Gd2W3O12 (C2/c) was studied in r2SCAN meta-GGA, where its nearest-neighbour W–O distance equals 1.75 Å and its nearest-neighbour Gd–O distance equals 2.33 Å.

ZrIn2S3 (P21/m) was studied in r2SCAN+rVV10, where its nearest-neighbour Zr–S distance equals 2.51 Å and its nearest-neighbour In–S distance equals 2.76 Å.